Formula  Symmetry  Method  Remark  Result
W₃VP₈  Cm, monoclinic  r²SCAN  -  states at the Fermi level per eV per atom of its element (V 3d) 0.88; states at the Fermi level per eV per atom of its element (W 5d) 0.40; states at the Fermi level per eV per atom of its element (P 3p) 0.079
Ca2ScRuO6  P21/c  r²SCAN  -  elastic constant (C46) 1.2 GPa
SrB₄S₇  Pmn2₁, orthorhombic  r²SCAN  -  shear modulus 54.3 GPa; Young's modulus 130 GPa; Poisson ratio 0.19; density 3.04 g/cm³; hydrostatic bulk modulus 70.5 GPa; universal anisotropy index 0.13
PdAg₅F₈  I4̄, tetragonal  r²SCAN  -  electrons per atom (filled shells, Ag 4d) 9.8; band centre from the valence band top (filled shells, Ag 4d) -1.66 eV; electrons per atom (filled shells, Pd 4d) 8.4; band centre from the valence band top (filled shells, Pd 4d) -1.52 eV; electrons per atom (filled shells, F 2p) 5.6; band centre from the valence band top (filled shells, F 2p) -4.13 eV
Ag(O2)F  P21  HSE06  -  sizes of the largest moments within atomic spheres (O) 0.51 μB
Sn₄Pt₂La₃  C2/m, monoclinic  r²SCAN  -  electrons per atom (filled shells, La 5d) 2.1; band centre from the Fermi level (filled shells, La 5d) -2.33 eV; electrons per atom (filled shells, La 4f) 0.2; band centre from the Fermi level (filled shells, La 4f) -1.75 eV; electrons per atom (filled shells, Pt 5d) 9.0; band centre from the Fermi level (filled shells, Pt 5d) -3.33 eV
Ni(BrO₄)₂·6H₂O  P3̄, trigonal  r2SCAN+rVV10  -  electron mass (in the ab plane) 0.85 m_e; electron mass (along c) 0.78 m_e
Al₂GaSc₂  Amm2, orthorhombic  r²SCAN  -  states at the Fermi level 0.54 per eV per atom
BaHfSi2O7  C2  r²SCAN  -  hole mass (at 16° from [101]) 1.8 m_e; hole mass (along b) 3.2 m_e; hole mass (at 7° from [10−1]) 10 m_e
NbSr₃O₆  P2₁/c, monoclinic  r²SCAN  -  net magnetic moment 0.10 μB per atom
HgAl2S4  I-4  HSE06  -  calculated least direct gap 3.23 eV; calculated band gap with spin-orbit coupling 3.13 eV; calculated least direct gap with spin-orbit coupling 3.21 eV
C₁₂H₁₄N₂O₅  P1̄, triclinic  HSE06  -  calculated band gap 3.56 eV
Y₂La₂CSb₂  I4/mmm, tetragonal  r2SCAN+rVV10  -  shear modulus 35.3 GPa; Young's modulus 90.7 GPa; Poisson ratio 0.29; density 6.15 g/cm³; hydrostatic bulk modulus 70.6 GPa; universal anisotropy index 1.7
PuB₂C  R3̄m, rhombohedral  r²SCAN  -  states at the Fermi level per eV per atom of its element (Pu 6d) 0.26; states at the Fermi level per eV per atom of its element (Pu 5f) 1.92; states at the Fermi level per eV per atom of its element (B 2p) 0.11; states at the Fermi level per eV per atom of its element (C 2p) 0.078
CuPtIrMg₃Y₃  P6̄, hexagonal  r²SCAN  -  states at the Fermi level 0.76 per eV per atom
β-ThCl₄  -  r2SCAN+rVV10 shifted to the HSE06 gap  -  refractive index at 589 nm (across c) 1.95; refractive index at 589 nm (along c) 1.92
InNiCoZr  F4̄3m, cubic  r²SCAN  -  formation energy -0.39 eV per atom
Cd₂MgO₃  P3̄m1, trigonal  HSE06  -  calculated band gap 2.08 eV
Mn₃OCl₅  P1̄, triclinic  r2SCAN+U+rVV10  -  field gradient Vzz (O) -7.83 ×10²¹ V/m²; field gradient's asymmetry (O) 0.70; quadrupole coupling size (O) 4.85 MHz; highest NQR line (O) 1.35 MHz
Be₂Dy₂GeO₇  P4̄2₁m, tetragonal  GW (G0W0@r2SCAN)  4f levels left out  calculated least direct gap 7.32 eV; quasiparticle weight at valence top 0.79; quasiparticle weight at conduction bottom 0.85
Ca5GaBi6  C2/m  r2SCAN+rVV10  -  field gradient Vzz (Ga) 2.28 ×10²¹ V/m²; field gradient's asymmetry (Ga) 0.86; quadrupole coupling size (Ga) 9.43 MHz; highest NQR line (Ga) 5.27 MHz
LaBa₂TlSe₄  P2/m, monoclinic  r2SCAN+rVV10 shifted to the HSE06 gap  -  refractive index at 589 nm (at 31° from a) 2.65; refractive index at 589 nm (along b) 2.69; refractive index at 589 nm (at 12° from c) 2.79
KCmSe2  R-3m  r2SCAN+rVV10  -  calculated band gap with spin-orbit coupling 2.17 eV
TlPCl₃  P1̄, triclinic  HSE06  -  calculated band gap 2.04 eV
NbTi₂  Pmmn, orthorhombic  r²SCAN  -  nearest neighbours (Ti–Ti) 2.75 Å; nearest neighbours (Ti–Nb) 2.77 Å
ordered Mg₂PtIn₀.₅Al₀.₅  P6̄m2, hexagonal  r²SCAN  -  mean Bader basin volume (Mg) 6.7 Å³; mean Bader basin volume (Pt) 43.2 Å³; mean Bader basin volume (In) 23.5 Å³; mean Bader basin volume (Al) 13.0 Å³
Nb₂ZnBa₃O₉  P3̄m1, trigonal  r²SCAN  -  bulk modulus 148 GPa
K3TbBi2Te6  C2/m  r2SCAN+rVV10  -  mean electron effective mass 0.46 electron masses
AgLi₅Se₃  C2/c, monoclinic  r2SCAN shifted to the HSE06 gap  -  refractive index at 589 nm (nearly perpendicular to the bc plane) 2.30; refractive index at 589 nm (along b) 2.32; refractive index at 589 nm (at 3° from c) 2.35
MnBiSe₂  R3̄m, rhombohedral  r2SCAN+rVV10  -  electrons per atom (filled shells, Se 4p) 4.7; band centre from the Fermi level (filled shells, Se 4p) -3.41 eV
SrPt4Zn8  I4/mmm  r²SCAN  -  reflectance (450 nm) 51 %; reflectance (550 nm) 65 %; reflectance (633 nm) 72 %; reflectance (650 nm) 73 %
BiLa₄Sb₂Se  P2/m, monoclinic  r2SCAN+rVV10  -  field gradient Vzz (Bi) 3.24 ×10²¹ V/m²; field gradient's asymmetry (Bi) 0.45; quadrupole coupling size (Bi) 33.1 MHz; highest NQR line (Bi) 5.42 MHz; field gradient Vzz (Se) 1.59 ×10²¹ V/m²; field gradient's asymmetry (Se) 0.34